r2SCAN gives AlFeO₃ in R3c, no. 161 a volumetric mass density of 4.72 g/cm³, a decomposition energy (negative if stable) of 39 meV/atom and an atomisation energy per atom of 5.82 eV per atom.
r2SCAN predicts that TaNaCl₆ in P312, no. 149 has a net magnetic moment μ of 0.00 μB/atom.
PBE predicts that Cu₃Mg₃EuBa₂ in Amm2, no. 38 has a net magnetic moment μ of 0.81 μB/atom.
PBE gives FeRbTe₂ in I4/mcm, no. 140 a volumetric mass density of 4.89 g/cm³ and an atomisation energy per atom of 3.00 eV per atom.
r2SCAN gives Ru₂BaO₆ in P6₃/mmc, no. 194 a largest atom-resolved magnetic moment of 1.12 μB, a saturation magnetic polarisation Js of 0.00 T and an energy change from FM to the most stable non-FM ordering of -186 meV per magnetic atom.
a test of r2SCAN+U+rVV10's magnetic order (no splitting calculated) predicts that TlWCl6 in P42/mmc has an average altermagnetic splitting ⟨ΔE⟩ from HSE06 of 0.000 eV.
PET-OMat predicts that NiMg₄O₅ in R3̄m, no. 166 has a MLIP-predicted thermal pressure coefficient αK_T at 300 K of 5.26 MPa/K.
r2SCAN+rVV10 predicts that PtKO₂ in P2/m, no. 10 has a formation energy from the elements of -1.09 eV per atom.
r2SCAN gives Co₅Gd in P6/mmm, no. 191 a calculated electronic band gap of 0.00 eV.
HSE06 gives CaSO₄ in P4̄3m, no. 215 a calculated minimum direct band gap of 7.91 eV.
PBE gives Nb₄C₂Te₃ in P6̄m2, no. 187 a formation energy from the elements of -0.47 eV per atom.
r2SCAN predicts that BaPt2Ga3 in P6/mmm has a volume of 20.1 Å3/atom.
r2SCAN gives YLi₂NaP₂ in P3̄m1, no. 164 a volume of 17.6 Å3/atom.
r2SCAN predicts that LuTmF₆ in P6̄, no. 174 (remark: 4f moments left out) has a net magnetic moment μ of 0.00 μB/atom.
r2SCAN+rVV10 gives BeNaAs in P6̄m2, no. 187 a net magnetic moment μ of 0.00 μB/atom.
r2SCAN predicts that BaBiAs2 in C2/m has a formation energy from the elements of -0.70 eV per atom.